Relaxed structures from a DFT study of interstitial Si in InAl3As4 (P-43m)

They can include metastable forms and reference structures, such as a clean host or a free molecule. Learned potentials proposed many of the starting structures, and made any amorphous part.

A periodic cell (Al18As24In6Si, charge -2), relaxed in DD-RSH-CAM:
49
Lattice="-5.7807 -5.7807 5.7807 -5.7807 5.7807 5.7807 -5.7807 0 -11.5614" pbc="T T T"
Al -8.507 -0.022 -8.628
As -10.054 4.155 -7.259
As -9.921 -1.42 -7.22
As -7.197 1.501 -7.223
Al -8.746 -2.967 -5.688
In -11.566 -0.108 -5.693
In -5.736 -0.037 -5.686
Al -8.668 2.844 -5.73
As -10.305 -4.45 -4.47
As -7.269 -1.59 -4.249
As -10.056 1.466 -4.248
As -13.038 4.17 -4.217
As -13.086 -1.484 -4.105
Al -11.502 -2.961 -2.929
Al -8.639 -0.034 -2.937
Al -11.531 2.843 -2.818
Al -14.447 -0.028 -2.718
As -10.058 -1.474 -1.576
As -7.225 1.431 -1.584
As -7.427 -4.358 -1.54
As -4.383 -1.922 -1.353
As -13.067 1.512 -1.407
As -10.029 4.227 -1.435
Al -8.677 -2.829 -0.061
In -5.701 -0.035 -0.05
In -11.607 -0.104 0.007
Al -8.706 2.637 -0.045
As -10.283 -3.923 1.423
As -7.258 -1.485 1.5
As -10.082 1.347 1.528
As -4.095 1.363 1.455
As -7.176 3.69 1.48
As -13.187 -1.47 1.556
Al -8.29 -4.666 2.543
Al -14.648 0.047 2.82
Al -5.629 -2.744 2.917
Al -5.619 2.579 2.932
Al -11.638 2.68 2.887
Al -11.617 -2.671 3.023
Al -8.729 -0.125 3.013
Si -8.218 4.694 3.379
As -7.263 1.376 4.346
As -7.167 -3.719 4.489
As -10.321 -1.244 4.547
In -6.354 5.441 5.242
Al -8.799 -2.638 5.88
Al -8.652 2.674 5.937
In -12.232 0.35 6.449
As -10.043 1.398 7.456

A periodic cell (Al18As24In6Si, charge +3, atomic moments summing to 0.5 μB), relaxed in r2SCAN with forces of up to 0.12 eV/Å left:
49
Lattice="-5.7807 -5.7807 5.7807 -5.7807 5.7807 5.7807 -5.7807 0 -11.5614" pbc="T T T"
As -7.247 -1.451 -10.057
Al -8.66 0.127 -8.619
As -10.06 -1.508 -7.173
As -7.259 1.529 -7.213
As -10.068 4.22 -7.219
In -11.463 -5.672 -5.852
In -5.795 -0.024 -5.748
Al -8.654 2.89 -5.711
Si -8.669 -2.871 -5.6
In -11.639 0.071 -5.625
As -10.035 -4.251 -4.209
As -13.072 -1.543 -4.225
As -7.296 -1.509 -4.207
As -10.028 1.497 -4.215
Al -2.919 -0.005 -2.878
Al -11.563 -2.859 -2.817
Al -14.475 -0.106 -2.835
Al -8.689 0.001 -2.806
Al -11.445 2.923 -2.832
Al -5.782 2.862 -2.846
As -10.061 -1.505 -1.451
As -4.306 -1.49 -1.496
As -7.284 1.495 -1.463
As -7.3 -4.258 -1.447
As -13.075 1.516 -1.383
As -10.023 4.301 -1.432
In -5.795 -0.013 0.037
Al -8.658 2.869 0.045
Al -8.702 -2.908 0.063
In -11.492 -0.086 0.163
As -10.085 -4.296 1.543
As -7.313 -1.495 1.527
As -4.307 1.506 1.537
As -13.087 -1.52 1.585
As -10.049 1.516 1.564
As -7.303 4.264 1.567
Al -5.913 -2.903 2.934
Al -2.89 -2.886 2.873
Al -8.681 -0.008 2.922
Al -11.562 2.851 2.945
Al -5.792 2.885 2.917
Al -14.419 0.001 2.959
As -7.35 -4.292 4.332
As -10.043 -1.523 4.299
As -7.274 1.483 4.29
In -11.665 -0.117 5.717
Al -8.678 2.896 5.69
Al -8.704 -2.892 5.836
As -10.1 1.47 7.293

A periodic cell (Al18As24In6Si, charge +1, atomic moments summing to 0.4 μB), relaxed in r2SCAN with forces of up to 0.15 eV/Å left:
49
Lattice="-5.7807 -5.7807 5.7807 -5.7807 5.7807 5.7807 -5.7807 0 -11.5614" pbc="T T T"
As -7.278 -1.504 -10.045
As -7.383 1.402 -7.201
Al -8.543 -2.895 -5.824
In -5.681 -0.007 -5.81
Al -8.724 2.896 -5.764
As -10.039 -4.326 -4.262
As -7.139 -1.515 -4.275
As -10.075 1.475 -4.28
Si -10.141 -1.822 -4.094
Al -8.582 0.022 -2.906
Al -2.89 0.005 -2.9
Al -11.541 2.894 -2.906
Al -11.85 -2.948 -2.82
As -13.043 1.47 -1.567
As -7.232 -4.27 -1.521
As -10.04 -1.572 -1.497
As -4.243 -1.502 -1.504
As -7.255 1.518 -1.501
As -10.008 4.259 -1.545
Al -8.605 -2.926 0.007
In -11.565 0.005 -0.026
In -5.774 -0.023 -0.016
In -0.063 0.003 -0.04
Al -8.646 2.894 -0.005
As -10.034 -4.26 1.494
As -13.056 -1.525 1.463
As -7.273 -1.502 1.501
As -10.024 1.476 1.464
As -4.309 1.482 1.509
As -7.284 4.288 1.494
Al -11.562 -2.891 2.86
Al -5.803 -2.897 2.892
Al -14.369 -0.013 2.905
Al -8.669 -0.022 2.871
Al -2.938 -0.037 2.873
Al -11.468 2.86 2.892
Al -5.805 2.891 2.874
As -10.081 -1.501 4.239
As -7.328 1.523 4.248
As -7.321 -4.256 4.27
As -4.284 -1.544 4.272
As -4.308 4.277 4.283
Al -8.769 -2.913 5.748
In -5.855 0.008 5.731
In -11.548 -0.011 5.775
Al -8.664 2.901 5.791
As -7.461 -1.49 7.249
As -10.087 1.537 7.273
Al -8.757 0.024 8.661

A periodic cell (Al18As24In6Si, charge +1, atomic moments summing to 0.4 μB), relaxed in r2SCAN:
49
Lattice="-5.7807 -5.7807 5.7807 -5.7807 5.7807 5.7807 -5.7807 0 -11.5614" pbc="T T T"
As -7.286 1.494 -7.331
Al -8.65 -2.809 -5.828
In -5.761 -0.018 -5.812
Al -8.697 2.854 -5.847
As -10.045 -4.207 -4.353
As -7.297 -1.481 -4.28
As -10.066 1.505 -4.32
Al -11.632 -2.773 -2.904
Al -5.751 -2.814 -2.925
Al -2.87 0.019 -2.87
Al -8.666 0.055 -2.92
Al -11.618 2.801 -2.92
Al -5.74 2.844 -2.881
Si -9.684 -4.3 -1.923
As -7.235 -4.217 -1.533
As -4.272 -1.47 -1.501
As -10.07 -1.386 -1.51
As -13.145 1.496 -1.521
As -7.267 1.498 -1.51
As -10.119 4.051 -1.454
Al -8.681 -2.789 0.043
In -5.776 0.007 0.012
In -11.591 0.101 0
Al -8.658 2.8 0.044
As -12.972 -1.623 1.394
As -10.03 -4.291 1.496
As -7.283 -1.455 1.545
As -1.539 -1.532 1.526
As -4.292 1.526 1.506
As -7.325 4.261 1.518
As -10.068 1.493 1.554
Al -5.798 -2.882 2.893
Al -14.412 -0.417 2.865
Al -8.684 0.008 2.934
Al -2.918 0.009 2.863
Al -5.804 2.89 2.89
As -7.269 -4.263 4.306
As -10.07 -1.51 4.28
As -4.299 -1.481 4.25
As -7.309 1.527 4.284
As -4.302 4.282 4.268
Al -8.689 -2.889 5.785
In -11.593 -0.058 5.806
In -5.804 0.01 5.751
Al -8.7 2.896 5.771
In -5.829 5.726 5.799
As -7.348 -1.444 7.253
As -10.117 1.521 7.251
Al -8.748 0.018 8.648

A periodic cell (Al18As24In6Si, charge -1, atomic moments summing to 0.3 μB), relaxed in r2SCAN with forces of up to 0.14 eV/Å left:
49
Lattice="-5.7807 -5.7807 5.7807 -5.7807 5.7807 5.7807 -5.7807 0 -11.5614" pbc="T T T"
Al -8.528 -0.001 -8.644
As -9.937 -1.404 -7.246
As -7.219 1.516 -7.231
Al -8.766 -2.949 -5.712
In -11.57 -0.081 -5.724
In -5.757 -0.037 -5.713
Al -8.681 2.867 -5.747
As -10.286 -4.408 -4.434
As -7.289 -1.564 -4.264
As -10.072 1.491 -4.269
As -13.081 4.181 -4.24
As -13.098 -1.443 -4.13
Al -11.535 -2.935 -2.933
Al -8.658 -0.016 -2.95
Al -11.56 2.859 -2.849
Al -14.482 -0.002 -2.75
As -10.08 -1.455 -1.592
As -7.255 1.451 -1.58
As -7.449 -4.325 -1.5
As -10.055 4.244 -1.456
As -4.372 -1.867 -1.406
As -13.093 1.532 -1.435
Al -8.71 -2.777 -0.065
In -5.701 -0.014 -0.084
Al -8.739 2.681 -0.069
In -11.619 -0.07 -0.01
As -10.272 -3.947 1.394
As -4.129 1.385 1.449
As -13.189 -1.447 1.535
As -7.267 -1.446 1.467
As -10.117 1.394 1.508
As -7.204 3.753 1.45
Al -8.298 -4.657 2.55
Al -14.642 0.049 2.832
Al -5.67 -2.689 2.904
Al -8.707 -0.048 2.95
Al -5.642 2.627 2.912
Al -11.664 2.722 2.887
Al -11.658 -2.717 2.962
Si -8.16 4.73 3.394
As -7.278 1.413 4.331
As -4.282 4.178 4.279
As -10.235 -1.337 4.43
As -7.156 -3.711 4.474
In -6.314 5.474 5.283
Al -8.77 -2.667 5.896
Al -8.694 2.698 5.916
In -11.902 0.086 6.074
As -10.126 1.434 7.441
